Calculated properties

1. rhombohedral Mn2 Na1 O13 Ti6 (space group R-3, rhombohedral): r2SCAN largest local magnetic moment (spin contribution) 4.440 μ_B
2. Sr3CoRhO6 (space group C2/c): r2SCAN largest local magnetic moment (spin contribution) 2.760 μ_B